Computed values

| Crystal | Symmetry | Case | Theory | Remark | Result |
|---|---|---|---|---|---|
| Mg3CdTe4 | P-43m | Ir on Cd's site, an ordered alloy | DD-RSH-CAM | - | emission width at 300 K (hole capture at charge -1) 0.33 eV |
| SiO2 | P41212 | α-cristobalite structure, in tension along [110], other stresses relaxed | r²SCAN | the structure may change to another form before the highest stress; past the peak, where the crystal may have given way; past the first instability in r2SCAN | true tensile stress (at 55% tensile strain) 52.9 GPa |